Computed values

* Ti at the Ir(111)/α-quartz SiO₂(0001) coincidence interface with O-terminated SiO₂, solute on the most compressed Ir site, one per 0.83 nm², 13:4 cell match, 13.9° rotation, SiO₂ strain -0.4% and -0.4%: r2SCAN meta-GGA (remark: not checked against measurements; an idealized interface, with no sites tried inside the SiO2; the partner has distorted) impurity segregation energy with respect to the substitutional position in bulk Ir (negative = attractive) -0.97 eV
* phosphorus at the Σ9 (114)[11̄0] symmetric tilt grain boundary in fcc iridium, solute replacing Ir at 1.5 Å from the GB plane, coverage of 1 atom per 1.25 nm²: r2SCAN meta-GGA (remark: this method missed its lab check) impurity segregation energy with respect to the substitutional position in bulk Ir (negative = attractive) -1.29 eV
* interfacial S at coincident Ir(111)/TiN(001), 1 solute per 1.02 nm², 16:11 surface unit cell match, twist angle 4.3°, TiN strain 3.6% and 0.3%: RPBE (remark: not checked against measurements; an idealized interface, with no sites tried inside the TiN) min E_seg vs. substitutional solute in bulk Ir (E_seg < 0: segregation favored) -1.35 eV
* O at the Ir(111)‖3C-SiC(111) coincidence interface, SiC being Si-terminated, lowest-energy interstitial site, 1 solute per 0.77 nm², 4:3 surface-cell coincidence, twist 30°, SiC strain 1.9% and 1.9%: r2SCAN meta-GGA (remark: not checked against measurements; an idealized interface, with no sites tried inside the SiC) impurity segregation energy with respect to the substitutional position in bulk Ir (negative = attractive) -2.44 eV
* Cu at the Ir(111)/TaN(0001) coincidence interface with Ta-terminated WC-type TaN, 1 solute per 1.02 nm², 16:13 surface unit cell match, twist angle 13.9°, TaN strain 2.7% and 2.7%: RPBE (remark: not checked against measurements; an idealized interface, with no sites tried inside the TaN) min E_seg vs. substitutional solute in bulk Ir (E_seg < 0: segregation favored) -0.26 eV
* Cu at the Ir(111)/β-Si₃N₄(0001) coincidence interface, 1 solute per 1.60 nm², 25:3 surface unit cell match, twist angle 30°, Si₃N₄ strain 3.2% and 3.2%: GGA-PBEsol (remark: not checked against measurements; an idealized interface, with no sites tried inside the Si3N4) min E_seg vs. substitutional solute in bulk Ir (E_seg < 0: segregation favored) -0.82 eV
* Cl at the coincidence interface of Ir(111) with N-terminated wurtzite AlN(000-1), one solute atom per 0.77 nm², matched at 4:3 surface cells, rotated by 30°, AlN strained by 1% and 1%: RPBE (remark: not checked against measurements; an idealized interface, with no sites tried inside the AlN) min E_seg vs. substitutional solute in bulk Ir (E_seg < 0: segregation favored) -2.57 eV
* fluorine at the coincidence-lattice interface of iridium (111) with the aluminum-terminated (0001) face of α-phase Al₂O₃, solute on the most open Ir site, one per 0.77 nm², 3:1 cell match, 30° rotation, Al₂O₃ strain -1.1% and -1.1%: r2SCAN meta-GGA (remark: not checked against measurements; an idealized interface, with no sites tried inside the Al2O3; the cell's two interfaces act on each other across the thin layer; the solute relaxes over 1 Å off that site) impurity segregation energy with respect to the substitutional position in bulk Ir (negative = attractive) -2.19 eV
* S at the coincidence boundary between Ir (111) and Ti (0001), 1 solute per 1.02 nm², 16:13 surface unit cell match, twist angle 13.9°, Ti strain 2.7% and 2.7%: RPBE (remark: not checked against measurements; an idealized interface, with no sites tried inside the Ti; the interface's composition is only metastable; a lower structure may exist; a lower, rearranged form isn't counted) min E_seg vs. substitutional solute in bulk Ir (E_seg < 0: segregation favored) -1.40 eV